{"formula": "α-cristobalite SiO2(101) slab with 4.9 single Si–OH groups per square nanometer of surface", "case": "reaction O-SiHCl2* + OH → O-SiCl2* + H2O (hydrogen abstraction by a radical; following O-H* + SiHCl3 → O-SiHCl2* + HCl; the grafted Si is bonded to one O of the surface), computational cell spanning 1.63 nm^2", "xc": "transition-state theory on HSE06-D3(BJ)//r2SCAN+rVV10 with a CCSD(T) cluster correction", "remark": "not checked against measurements; a higher saddle may lie on the way; depends by tenths of an eV on whether the radical is hydrogen-bonded; depends on whether the radical takes a hydrogen bond; the saddle covers only a later part of the step", "log10 of the rate constant of crossing the barrier in s⁻¹ (from the start of the path, 300 °C)": -1.3, "log10 of the rate constant of crossing the barrier in s⁻¹ (from the start of the path, 400 °C)": 0.6}